First-principles data

Task: estimate the r²SCAN+rVV10 result for GaSiAsS [P6̄m2, No. 187].
Answer: conduction-band density of states effective mass 1.31 m_0, m*e along the lightest axis 0.35 m_0, maximum directional electron effective mass 1.08 m_0, splitting between the lowest and next conduction bands at the conduction band minimum 0.73 eV, hole density-of-states effective mass 0.87 m_0 and mh* along the lightest direction 0.18 m_0

Task: estimate the crystal optics for second-harmonic generation (r²SCAN's bands, shifted to HSE06's gap) result for BaPbTi₂O₆ [Amm2, No. 38] (wavelength: 1064).
Answer: walk-off angle along the optimal phase-matching direction at 1064 nm 2.8 °, birefringence (λ = 1064 nm) 0.118 and shortest phase-matched second-harmonic wavelength 432 nm

Task: estimate the r²SCAN+rVV10 result for SrBeSiO4 [I-4].
Answer: V/N 12 Å^3/atom

Task: estimate the DFT (r2SCAN) result for D022 HfAl3 [I4/mmm].
Answer: V/N 17 Å^3/atom

Q: What does DFT (r2SCAN) give for MnSiP [Aea2, No. 41]?
A: The calculated density is 5.22 g/cm3, the energy relative to the most stable decomposition products is 142 meV/atom and the crystal binding energy relative to isolated atoms is 3.99 eV per atom.

Task: estimate the r²SCAN+rVV10 result for LaMgAl [Imma].
Answer: V/N 25 Å^3/atom

Q: What does r²SCAN, for one domain at 0 K give for Ce₅Sm₂O₁₃ [R3m, No. 160]?
A: The absolute value of the piezoelectric charge constant d33 along the c axis is 1.3 pC/N.

Task: estimate the hybrid DFT (HSE06) result for SnGeTe2 [P21/m].
Answer: calculated E_gap 0.5 eV

Task: estimate the r²SCAN+rVV10 result for cubic elpasolite Cs₂KInCl₆.
Answer: E_form -2.1 eV per atom

Q: What does a learned potential, Reuss's bound at 300 K, on a structure that the potential relaxed and DFT didn't give for Ca₄Ni₇Ge₆ [Im3̄m, No. 229]?
A: The MLFF Reuss bound on the bulk modulus at T = 300 K is 79 GPa.

Task: estimate the DFT (r2SCAN) result for Na₃Li₄Cu₁₀ [P4/mmm, No. 123].
Answer: E_form 0.0 eV per atom

Task: estimate the an independent-particle absorption spectrum (r²SCAN, shifted to HSE06's gap) result for NaAs [P212121].
Answer: high-frequency dielectric constant ε∞ in the independent-particle approximation 8.61, independent-particle birefringence Δn in the long-wavelength limit 0.371, n(0) (IPA) 2.93, difference in optical absorption threshold between polarizations 0.44 eV and calculated absorption onset offset E_onset − Eg 0.09 eV